{"formula": "In4Al3GaO12", "sg": "R3", "xc": "MACE-MPA-0 (machine-learned potential)", "compression modulus [GPa]": 183}
{"formula": "tetragonal ordered W0.75Mo0.25O3", "sg": "P4, tetragonal", "case": "N(O) (site 6 of 6), 1/24 substitution", "xc": "PBEsol", "net spin magnetisation per cell [Bohr magnetons]": 1}
{"formula": "Sn4Pb3GeSe8", "case": "2D sheet", "xc": "HSEsol", "remark": "doubtful: it includes the strain energy of another functional's geometry", "E_mix (reference: SnGeSe2 and SnPbSe2 sheets of the same type) [meV per atom]": -0.284}
{"formula": "trigonal ordered Cd0.25Zn0.75S", "sg": "P3m1, trigonal", "case": "Bi(S) (site 4 of 8), doped with 4.17% bismuth", "xc": "PBEsol", "a-axis lattice constant [Å]": 3.877, "c-axis length [Å]": 25.75, "average distance from the dopant site to its 4 nearest neighbors [Å]": 2.621, "volumetric strain based on volume per atom [%]": 1.976}
{"formula": "CrMnO4", "sg": "Cmmm", "case": "neutral Mn vacancy, 24-atom cell", "xc": "PBEsol", "avg. 1NN radial relaxation around the defect (+ outward, − inward) [Å]": 0.206, "largest displacement magnitude among host-lattice atoms [Å]": 0.268}
{"formula": "tetragonal ordered Mg0.25Zn0.75O", "sg": "P-4m2, tetragonal", "case": "In(Zn) (site 2 of 2), 1/12 substitution", "xc": "PBE", "a-axis lattice constant [Å]": 3.305, "c-axis length [Å]": 9.261, "average distance from the dopant site to its 4 nearest neighbors [Å]": 2.120, "volumetric strain based on volume per atom [%]": 2.571}
{"formula": "orthorhombic Ru2CoAl3", "sg": "Cmmm, orthorhombic", "xc": "PBEsol", "calculated energy gap [eV]": 0.00}
{"formula": "3R-WS2", "sg": "R3m", "case": "sheet, 2 layers", "xc": "PBE+D3(BJ)", "cleaving energy [J m⁻²]": 0.57}